Simulation summary

Calculations on Nb_3 supported on non-terminated Si(100) with a p(2×2) buckled-dimer structure (lowest-energy isomer identified, without surface reaction) with rev-vdW-DF2 (remark: the same calculation in r2SCAN+rVV10 missed its lab check; may include a change of the surface itself; an atom lies within the surface; a much lower form may have been missed; rests on an intact structure that is metastable against reacting with the surface; the program warned about an electronic state; the flat form isn't level) yield an average energy per atom needed to remove all atoms of the cluster from the surface to vacuum as free atoms of 6.43 eV.

Calculations on one impact of a neutral 25 eV Ar atom on fluorinated monoclinic HfO2 ((-111) face) with 18.3 F per nm², after substitution of 2 F for O at 4.6 per nm² (at normal incidence, lateral offsets 0.85 Å from F (2.1 Å down from the top) and 1.61 Å from Hf (2.9 Å down from the top), surface at 0 K, at F_max on the projectile) with r²SCAN molecular dynamics (remark: one trajectory, not a mean) yield a force on the incident particle of 21.6 eV/Å, a projectile distance to the closest fluorine atom of 1.67 Å and a projectile depth below the topmost host atom (negative if above) of 1.04 Å.

With r²SCAN+rVV10, we obtain for a parallel bilayer of CdI2-type ZnBr2 on GaSe sliding from AbbA BcA to AbbA CaB stacking (registry given bottom first, anions in caps, strained to a shared lattice constant a) (remark: not checked against measurements) a lattice constant a of 3.741 Å, a biaxial strain Δa/a_0 of the GaSe sheet of -0.26 %, a biaxial strain of the CdI2-type ZnBr2 layer of 0.46 %, a change in the electrostatic potential step (top vacuum minus bottom vacuum) of 18.0 mV, a magnitude of ΔP_2D/2 on switching (out-of-plane dipole per unit area) of 0.080 pC/m and an interlayer binding energy (in AbbA BcA stacking) of 13.62 meV/Å².

With r²SCAN-D4/SMD//B3LYP-D4, we obtain for In–N bond cleavage in In(OH)F(H2O)-NHIn(OH)2(H2O) (a cluster model of InN) by HF in aqueous solution (pathway with the entering group first bound to the metal, at 1 M etchant with 3 more explicit waters) (remark: this method missed its lab check; the metal has fewer neighbors than in many solids, so may react far more easily than its film; the metal may hold too few waters; ωB97M-V's barriers on metals are below measured ones; forms with a further bridge, which can be much lower, were left out) an activation free energy at 25 °C (largest rise from the reactants or any earlier minimum) of 62.5 kJ/mol and a log₁₀(k_TST/s⁻¹) per bond (25 °C, [etchant] = 1 M) of 1.8.

Calculations on MoO2Cl2 adsorbed on bare 4H-SiC(11-20) (coverage 0.93 per nm², intact) with ωB97M-V//r²SCAN+rVV10 (remark: the same calculation in r2SCAN+rVV10 missed its lab check; partly dissociated, with a bond stretched by over 18%) yield an adsorption energy E_ads (negative = exothermic) of -5.21 eV.

With DD-r²SCAN, we obtain for an interstitial N atom in α-alumina (overall spin moment 1 μB when the defect charge is +2, 2 μB when it is +1) (remark: the same atoms are lower as another defect; a lower electronic state was found; one vibration describes it poorly; such values missed their lab check) a Huang–Rhys factor S for relaxation in charge state +2 from the geometry of charge state +1 of 27, an energy of the effective phonon mode at charge +2, 1D configuration coordinate for the +2/+1 transition of 106 meV, a Huang–Rhys factor S for relaxation in charge state +1 from the geometry of charge state +2 of 110 and an energy of the effective phonon mode at charge +1, 1D configuration coordinate for the +2/+1 transition of 53 meV.

Calculations on one impact of a neutral 35 eV Ar atom on bare Si0.5Ge0.5(100)-p(2×2) with asymmetric dimers (0 K slab, normal-incidence trajectory whose line lies 0.80 Å from one Ge at the top and 1.81 Å from another Ge 1.5 Å under the top) with r²SCAN molecular dynamics (remark: not checked against measurements; one trajectory, not a mean) yield a kinetic energy of the scattered Ar of 3.64 eV, a percentage of initial kinetic energy retained by the reflected argon of 10.4 %, an exit angle of the scattered Ar from the surface normal of 18 ° and a scattering angle of reflected Ar relative to the incident direction of 162 °.

With r²SCAN+rVV10, we obtain for the band of the Si-O stretch of O bonded to Hf and Si (one mode per cell) at the reacting site after the step Hf-O-H* + InMe3 → Hf-O-InMe2* + CH4 (earlier: HfCl4 binds at O-H and loses Cl as HCl, then H2O replaces the grafted group's Cl with OH, releasing HCl (three times)) on low-cristobalite SiO2(101) (single-silanol coverage: 4.9 nm⁻²) (slab model with a cell area of 1.6 nm²) (remark: the product may have lower forms) a bond length averaged over the stretching bonds of 1.609 Å, a bond-projected interatomic force constant in Cartesian coordinates of 26.5 eV/Å² and a fraction of the band's vibrational character from the assigned motion of 54 %.

With r2SCAN, we obtain for a vacancy on the P sublattice paired with Cd substituting for Ga in zinc-blende gallium phosphide (F-43m, cubic) (most stable geometry for each charge state) (remark: not checked against measurements) a relaxation volume ΔV_rel of the 0 charge state of -10.3 Å3, a formation energy sensitivity to equibiaxial tensile strain in the (001) plane for the defect with charge 0, ∂E_form/∂ε of 65 meV/%, a lowest slope of formation energy vs. tensile strain among defect orientations, uniaxial stress along [110], charge 0 of 9 meV/% and a dE_f/dε for uniaxial stress ∥ [110] (ε > 0 in tension, q = 0, max. over orientations) of 55 meV/%.

With TASK, we obtain for an As vacancy near the interface of Al2O3 on In-terminated InAs(001) (8.2 Å into the InAs from interface 2, the lower cation-terminated (001) face of InAs against Al2O3, at a site bonded to 4 In) (remark: one site in one model; includes a wider rearrangement of the stack; a charge may be bound only by the small cell; the same calculation in HSE06 missed its lab check) an effective Hubbard correlation energy U of the defect at charge -2 of -0.13 eV.

Calculations on Si-doped MgZnO2 (Pmc2₁) with 3.12% of the Mg sites replaced by Si (6.6×10²⁰ cm⁻³) (ordered-alloy model without spin-orbit coupling, periodic arrangement of neutral dopant atoms, undoped bulk r2SCAN cell dimensions) with LAK on r²SCAN geometries (remark: the same calculation in HSE06 missed its lab check) yield an optical band gap widening of the undoped host with the same number of electrons in the rigid-band model of 1.094 eV, an optical effective mass m*_opt from rigidly filling the undoped host's conduction band with as many electrons of 0.505 m_0 and an unscreened intraband plasma energy ħω_p of the dopant-free host with the Fermi level rigidly shifted to the same electron density of 1.90 eV.

With binary-encounter-Bethe (BEB) theory on G0W0 levels//ωB97X-D3(BJ), we obtain for gaseous Hf(NH2)3 (name: triamidohafnium) (remark: not checked against measurements) a total electron ionization (EI) cross-section maximum of 14.7 Å² and an electron impact energy at maximum σ_ion of 68 eV.

Calculations on La on Hf's site next to a vacancy of O in HfSiO4 (I41/amd) (charge -1, atom: Si with 3 O at 1.67 to 1.69 Å, 1.4 Å from the defect) with r²SCAN ΔSCF (remark: such values missed their lab check; the frozen core may make Si's shifts 10 to 20% too large) yield a change in silicon 2p binding energy from its perfect-crystal value of -1.65 eV, an initial-state component of the silicon 2p XPS chemical shift, referenced to the defect-free host of -1.04 eV and a ΔE_B(Si 2p) due to final-state effects (vs. the pristine host) of -0.61 eV.

With r2SCAN, we obtain for P substituting for Si at the coincidence interface of Si-terminated NiSi2(111) with Ti-terminated TiN(111) (substituting for Si 1.0 Å from the interface plane, one solute atom per 0.88 nm², matched at 7:12 surface cells, rotated by 10.9°, TiN strained by -2.8% and -2.8%) (remark: not checked against measurements; an idealized interface, with no sites tried inside the TiN) an impurity segregation energy with respect to a substitutional lattice site in bulk NiSi2 (negative if bound) of -0.47 eV.

With r²SCAN+rVV10, we obtain for the band of the C-C stretch of CH3 bonded to C (mixed with the symmetric N-C stretch of CH bonded to two C and N; the 3rd highest in wavenumber of 3 such; one mode per cell) at the reacting site after the step SiH3(NiPr2) → SiH3* + NiPr2* on bare Mo(110) (1.1 nm² cell) (remark: the product may have lower forms) a bond length averaged over the stretching bonds of 1.526 Å, a bond-projected interatomic force constant in Cartesian coordinates of 16.8 eV/Å² and a fraction of the band's vibrational character from the assigned motion of 39 %.

With optB88-vdW//rev-vdW-DF2, we obtain for the reaction Ru(PhEt)(chd)* → Ru(PhEt)* + chd* on Ru(0001) precovered with 0.6 PhEt per nm² (1.59 nm² cell, PhEt: ethylbenzene, chd: 1,3-cyclohexadiene) (remark: the same calculation in rev-vdW-DF2 missed its lab check on clean surfaces' barriers; the barrier may be too high, as the path starts above the reactants' lowest state; the clean surface's value is doubtful; further bonds break past the saddle; it binds differently on the clean surface) a change in apparent activation energy relative to the clean surface, both measured from the gas phase of 2.45 eV.